Q: What does PBEsol+U give for hexagonal LuZn₃PAs₂ (P6̄m2) (+1% uniaxial strain along [0001])?
A: The mean electron effective mass is 0.10 m_e.

Q: What does MACE-MPA-0 (machine-learned potential) give for orthorhombic TiMoN₂ (Pmm2) (remark: without LO-TO splitting)?
A: The highest zone-center phonon frequency is 550 cm-1.

In experiments on CuGaO2 (R-3m), the density is 6.034 g/cm³ (X-ray) and a = 2.98, c = 17.1 Å (delafossite).
Q: What does DFT-PBEsol give for delafossite CuGaO₂ (R3̄m)?
A: The density is 6.271 g/cm³, the mean distance to the nearest neighbour is 1.882 Å, the lattice constant a is 2.974 Å, the lattice constant c is 17.14 Å and the mean distance from the Ga site to its 4 nearest neighbours is 1.993 Å.

Task: estimate the DFT-PBEsol result for tetragonal Pb₂HgH₆ (I4/mmm).
Answer: density of states within about 0.2 eV of the Fermi level 0.172 states/eV per atom

Task: estimate the MACE-MPA-0 (machine-learned potential) result for Cd5HgS3Se3 (Cm) (+2% biaxial strain in the (001) plane).
Answer: energy relative to the unstrained cell 3.672 meV/atom and mean in-plane stress, positive in tension 1.031 GPa

Task: estimate the DFT-PBE result for tetragonal ordered SrZr₀.₅Ti₀.₅O₃ (P4/mmm) (at 15 GPa) (remark: doubtful).
Answer: hole mass (harmonic mean over directions) 1.252 m_e

Q: What does DFT-PBE give for monoclinic In₂P₃ (C2/m)?
A: The formation energy is 0.1 eV/atom.

Q: What does DFT-r2SCAN give for MgCd5S6 (P31m) (+3% uniaxial strain along [0001], other dimensions held)?
A: The hole mass (harmonic mean over directions) is 0.483 m_e, the energy relative to the unstrained cell is 5.917 meV/atom and the uniaxial stress, positive in tension is 2.771 GPa.

Q: What does DFT-PBE give for La3Ni13B2 (P6/mmm)?
A: The net magnetic moment is 0.1 μB/atom.

Q: What does MACE-MPA-0 (machine-learned potential) give for L12 NiPt₃ (Pm3̄m)?
A: The longitudinal speed of sound in a polycrystal is 4.318 km/s, the transverse speed of sound in a polycrystal is 2.032 km/s and the elastic Debye temperature is 278.5 K.

Q: What does DFT-PBEsol give for monoclinic YLaSi₂O₇ (C2)?
A: The shear modulus (Hill average) is 45.43 GPa, the Young's modulus (Hill average) is 121.9 GPa, the Poisson's ratio (Hill average) is 0.341, the longitudinal speed of sound in a polycrystal is 6.553 km/s and the transverse speed of sound in a polycrystal is 3.219 km/s.

Task: estimate the SevenNet-l3i5 (machine-learned potential) result for a 2D sheet of MoO₂.
Answer: lowest optical phonon at the zone centre (negative if imaginary) 303.1 cm⁻¹

Q: What does DFT-PBE give for BaFe2SnO6 (P4/mmm) (at 1.5 GPa)?
A: The net magnetic moment is 0.7 μB/atom.

Q: What does DFT-PBEsol give for Ga5P2As3 (R3m)?
A: The formation energy is -0.3 eV/atom.

Q: What does PBE+U give for monoclinic Rb₂Mn₂O₃F₂ (C2/m)?
A: The formation energy is -2.2 eV/atom.

Q: What does DFT (LDA) give for monoclinic ordered Ti₀.₇₅Zr₀.₂₅N (C2/m)?
A: The volume is 10 Å³/atom.

Task: estimate the DFT-PBEsol result for tetragonal Fe₄Co₃Mn (P4/mmm).
Answer: formation energy 0.0 eV/atom

Q: What does DFT-PBEsol give for WMoO4 (P2/c)?
A: The volume is 11 Å³/atom.

Q: What does DFT-r2SCAN give for ZrTi3O8 (Immm)?
A: The longest distance from Zr to its first shell of neighbours is 2.083 Å.

Q: What does GFN1-xTB (tight binding) give for zinc-blende SiGe (F-43m)?
A: The bulk modulus is 77 GPa.

Q: What does DFT-PBE give for cubic double perovskite Cs₂InSbBr₆ (-3% biaxial strain in the (111) plane, other dimensions held)?
A: The energy relative to the unstrained cell is 8.029 meV/atom and the mean in-plane stress, positive in tension is -1.122 GPa.

Measurements on Sr2MgWO6 (I4/m) find an optical gap of 3.6 eV (onset of absorption, approximate).
Task: estimate the TPSS result for Sr2MgWO6 (I4/m).
Answer: computed band gap 3.2 eV

Q: What does DFT-PBEsol give for orthorhombic ordered PtGe₀.₅Si₀.₅ (Pmc2₁)?
A: The longest distance from Ge to its first shell of neighbours is 2.949 Å.

Task: estimate the rev-vdW-DF2 result for hexagonal MoTe₂.
Answer: lowest optical phonon at the zone centre (negative if imaginary) 24.61 cm⁻¹

In the lab, unstrained MgF2 (P42/mnm) shows a static permittivity of 5 (bulk value).
Task: estimate the DFT-PBE result for rutile MgF₂ (P4₂/mnm) (+0.8% biaxial strain in the (001) plane).
Answer: static dielectric constant 5

Q: What does DFT-PBEsol give for Hg6SSe2Te3 (P3m1) (+5.4% shear strain between [0001] and [1-100])?
A: The energy relative to the unstrained cell is 3.495 meV/atom and the shear stress is 0.663 GPa.

Q: What does DFT-r2SCAN give for rock salt CrN (-3% uniaxial strain along [111]) (remark: not the ground state; doubtful: the average over energy may be far from the value at the Fermi level itself, and can even change the other way)?
A: The density of states within about 0.2 eV of the Fermi level is 0.407 states/eV per atom.

Q: What does DFT-PBE give for orthorhombic ordered Ge₀.₅Si₀.₅O₂ (Cmmm) (-0.8% biaxial strain in the (001) plane)?
A: The lowest optical phonon at the zone centre (negative if imaginary) is 182.9 cm⁻¹.

Q: What does TPSS give for monoclinic ordered ScTa₀.₅Nb₀.₅O₄ (P2) (-1.2% uniaxial strain along [100])?
A: The mean electron effective mass is 1.97 m_e.

Task: estimate the DFT-PBE result for rhombohedral RbLuS₂ (R3̄m).
Answer: static dielectric constant 12

Task: estimate the DFT-PBEsol result for Ga2Al2SbAs3 (P-4m2).
Answer: bulk modulus 65 GPa

Q: What does DFT-PBEsol give for trigonal ordered Hf₀.₅Zr₁.₅CrN₃ (P3̄m1) (on the lattice of HfZr3Mo2N6) (remark: doubtful)?
A: The density of states within about 0.4 eV of the Fermi level is 0.742 states/eV per atom.